{"formula": "Ni3RuSi2", "sg": "Pmc21", "case": "(121) surface, no spin", "xc": "DFT (r2SCAN)", "E_surf [J/m^2]": 2.26}